Computed values

HSE run on Li2BiIO6 (Fm-3m, #225) finished: ρ_calc = 5.322 g cm⁻³, unit cell dimension a = 8.225 angstrom, average of the 12 shortest interatomic distances from the Li site = 2.915 angstrom
HSE run on cubic boron phosphide, -0.8% uniaxial strain along [001] finished: ρ_calc = 3.013 g cm⁻³, average nearest-neighbor distance = 1.956 angstrom, d_min(P–first shell) = 1.956 angstrom, maximum first-shell P–neighbour separation r_max = 1.956 angstrom, strain averaged over the two transverse directions = 0.145 %; vs lab value: unstrained BP (sphalerite, F-43m): density 2.9 g/cm³ (low-temperature form)
r²SCAN run on ordered Ti0.5Zr0.5VN2 (P3m1, #156) finished: ρ_calc = 5.380 g cm⁻³, average nearest-neighbor distance = 1.992 angstrom, unit cell dimension a = 3.530 angstrom, lattice parameter c = 8.496 angstrom, average of the 5 shortest interatomic distances from the Zr site = 2.113 angstrom
r²SCAN run on Ti4IrPd (P4/mmm, #123) finished: ρ_calc = 8.700 g cm⁻³, average nearest-neighbor distance = 2.709 angstrom, unit cell dimension a = 3.062 angstrom, lattice parameter c = 9.976 angstrom, average of the 8 shortest interatomic distances from the Ir site = 2.687 angstrom
r²SCAN run on MnPd2Pt (P4/mmm, #123) finished: ρ_calc = 12.93 g cm⁻³, average nearest-neighbor distance = 2.759 angstrom, unit cell dimension a = 3.905 angstrom, lattice parameter c = 3.899 angstrom, average of the 12 shortest interatomic distances from the Mn site = 2.760 angstrom
r²SCAN run on ScRhNiIn (F-43m) finished: ρ_calc = 8.416 g cm⁻³, average nearest-neighbor distance = 2.741 angstrom, unit cell dimension a = 6.330 angstrom, average of the 8 shortest interatomic distances from the In site = 2.741 angstrom
r²SCAN run on ZrPdSn (P6_3/mmc, #194) finished: ρ_calc = 9.066 g cm⁻³, average nearest-neighbor distance = 2.820 angstrom, unit cell dimension a = 4.678 angstrom, lattice parameter c = 6.114 angstrom, smallest separation between any palladium atom and another atom = 2.701 angstrom; vs lab value: ZrPdSn (AgAsMg type, F-43m): density 8.32 g/cm³ (powder, X-ray density)
r²SCAN run on NaLiAl2O4 (R-3m), 2 + 2 superlattice finished: ρ_calc = 3.546 g cm⁻³, average nearest-neighbor distance = 1.993 angstrom, unit cell dimension a = 2.829 angstrom, lattice parameter c = 59.94 angstrom, mean separation ⟨d⟩ between lithium and its 6 closest neighbors = 2.113 angstrom, mean separation ⟨d⟩ between sodium and its 6 closest neighbors = 2.314 angstrom
r²SCAN run on TiMo3 (Fm-3m, #225) finished: ρ_calc = 8.959 g cm⁻³, average nearest-neighbor distance = 2.724 angstrom, unit cell dimension a = 6.290 angstrom, smallest separation between any molybdenum atom and another atom = 2.724 angstrom
r²SCAN run on K2CdThS4 (P2/m, #10) finished: ρ_calc = 4.299 g cm⁻³, average nearest-neighbor distance = 2.876 angstrom, unit cell dimension a = 6.988 angstrom, length of lattice vector b = 4.137 angstrom, lattice parameter c = 7.781 angstrom, conventional unit-cell parameter β = 108.9 deg
r2SCAN+D3(BJ) run on ordered Hf0.5Zr0.5SeS0.25Te0.75 (Pm, #6) finished: ρ_calc = 6.402 g cm⁻³, average nearest-neighbor distance = 2.692 angstrom, unit cell dimension a = 6.501 angstrom, length of lattice vector b = 3.820 angstrom, lattice parameter c = 13.27 angstrom, conventional unit-cell parameter β = 91.09 deg
rVV10 run on CuScSe2 (Pmm2, #25), at 0.5 GPa finished: ρ_calc = 4.643 g cm⁻³, average nearest-neighbor distance = 2.577 angstrom, average of the 8 shortest interatomic distances from the Sc site = 2.799 angstrom; vs lab value: CuScSe2 (trigonal, P-3) at ambient pressure: density 5.39 g/cm³ (X-ray)
r²SCAN run on Hf5ZrO6 (P-6, #174) finished: ρ_calc = 11.93 g cm⁻³, average nearest-neighbor distance = 2.161 angstrom, unit cell dimension a = 5.225 angstrom, lattice parameter c = 6.356 angstrom, mean separation ⟨d⟩ between zirconium and its 3 closest neighbors = 2.264 angstrom, mean separation ⟨d⟩ between hafnium and its 3 closest neighbors = 2.191 angstrom
r²SCAN run on MgSnO3 (P21/m) finished: ρ_calc = 4.857 g cm⁻³, average nearest-neighbor distance = 1.996 angstrom, unit cell dimension a = 5.403 angstrom, length of lattice vector b = 3.241 angstrom, lattice parameter c = 7.823 angstrom, conventional unit-cell parameter β = 107.6 deg
r²SCAN run on NiCu3Al4 (P4/mmm, #123) finished: ρ_calc = 5.898 g cm⁻³, average nearest-neighbor distance = 2.522 angstrom, unit cell dimension a = 2.915 angstrom, lattice parameter c = 11.84 angstrom, average of the 14 shortest interatomic distances from the Ni site = 2.669 angstrom
r²SCAN run on TiNb2 (I4/mmm) finished: ρ_calc = 7.316 g cm⁻³, average nearest-neighbor distance = 2.815 angstrom, unit cell dimension a = 3.309 angstrom, lattice parameter c = 9.688 angstrom, average of the 13 shortest interatomic distances from the Nb site = 3.004 angstrom